SiH2(NEt2)2 adsorbed on hydroxylated monoclinic ZrO2(-111), with 4.5 bridging OH per nm², 0.75 intact molecules per nm² by r2SCAN+rVV10 (remark: a bond of the surface opens) -> largest change in C–N bond distance upon adsorption 0.031 Å
clean Si(111)-2×2 with adatoms, band of the scissor of BH2 bonded to Si (one mode per cell) at the reacting site after the step BH3(g) → BH2* + H* (at an adatom and the nearest rest atom (bare Si and bare Si)), 1.5 nm² cell by rev-vdW-DF2 (remark: the product may have lower forms) -> harmonic wavenumber 1096 1/cm
bulk CuCl2 in C2/m, etch reaction CuCl2(s) + H2(g) → CuHCl(g) + HCl(g) by rev-vdW-DF2//r2SCAN+rVV10 (remark: only r2SCAN+rVV10 has a lab check's verdict) -> overall energy of reaction per atom etched 2.78 eV
isolated system of one neutral potassium atom and one neutral chromium atom, vs. E_cm, classical scattering on the repulsive part of V(r), lowest state found by scalar-relativistic r2SCAN (remark: not checked against measurements) -> momentum-transfer cross section at 100 eV 3.28 Å², momentum-transfer cross section at 300 eV 1.87 Å², momentum-transfer cross section at 1000 eV 0.959 Å², momentum-transfer cross section at 3000 eV 0.447 Å²
one K atom on free-standing pristine monolayer 1T-PtS2 by rev-vdW-DF2 on r2SCAN+rVV10 geometries (remark: not checked against measurements; assumes that the spin changes freely) -> through-sheet diffusion barrier from where the atom lands 6.07 eV
gas-phase reaction TaF4Cl → TaF4 + Cl by a collision-limit estimate on r2SCAN-D4//PBE0-D3(BJ) (remark: not checked against measurements) -> log10 of an upper bound on the high-pressure rate constant in s⁻¹ at 200 °C -29.8, log10 of an upper bound on the high-pressure rate constant in s⁻¹ at 300 °C -21.6, log10 of an upper bound on the high-pressure rate constant in s⁻¹ at 400 °C -15.9
Q³ α-cristobalite SiO2(101) surface (4.9 SiOH nm⁻²), band of the scissor of SiH2 bonded to two O (one mode per cell) at the reacting site after the step O-SiH2I* + H2O → O-SiH2(OH)* + HI (earlier: SiH2I2 binds at O-H and loses I as HI), supercell cross-section 1.6 nm² by r2SCAN+rVV10 (remark: such values missed their lab check in r2SCAN+rVV10; the product may have lower forms) -> harmonic wavenumber 984 1/cm
beta-gallia in C2/m, monoclinic, C_i, charge +3, spin 1/2, about Cs symmetry, nucleus: C with 3 O at 1.35 to 1.37 Å, part of the defect and with the most spin by r2SCAN on HSE06 geometries (remark: this charge is never the stable one) -> atomic spin population (Voronoi partitioning) 0.575 electrons
gas-phase reaction La(mmp)3 → La(mmp)2 + mmp, mmp: 1-methoxy-2-methyl-2-propoxo by r2SCAN-D4//PBE0-D3(BJ) (remark: not checked against measurements; the functionals disagree widely) -> bond dissociation enthalpy at 298 K 488.9 kJ mol⁻¹
gaseous InH3(PH3), name: trihydrido(phosphine)indium by CCSD(T)//ωB97X-D3(BJ) (remark: not checked against measurements) -> ionization energy without geometry relaxation 9.81 eV, ionization energy (adiabatic, cation in loosely held pieces) 7.39 eV, EA_ad (anion is a loosely bound fragment complex) 0.30 eV, anion VDE (anion is a weakly bound complex of fragments) 1.30 eV
aqueous Hf(OH)3-OHf(OH)3 + HF + H3O⁺ reaction (Hf–O cleavage, HfO2 cluster model), via initial addition of the incoming ligand to the metal, 1 M etchant as a preformed complex, 3 added explicit waters by LC-ωPBE-D3(BJ)/SMD//B3LYP-D4 (remark: this method missed its lab check; the change with temperature is unreliable; the metal has fewer neighbors than in many solids, so may react far more easily than its film; the metal may hold too few waters; ωB97M-V's barriers on metals are below measured ones; forms with a further bridge, which can be much lower, were left out) -> log₁₀(k_TST/s⁻¹) per bond (80 °C, [preassociated etchant] = 1 M) 2.4
gas-phase dissociative electron attachment e⁻ + PdMe2 → PdMe⁻ + CH3 by B2GP-PLYP-D3(BJ)//ωB97X-D3(BJ) (remark: not checked against measurements) -> thermochemical reaction threshold ΔE(0 K) 0.99 eV